Calculated properties

## PtCuSn2 (P-3m1), (10-10) surface, 7.0 Å film
LDA results
average distance from each atom to its closest neighbor: 2.600 angstrom
distance between the top and bottom atomic planes of the slab: 5.536 angstrom
shortest interatomic distance: 2.590 angstrom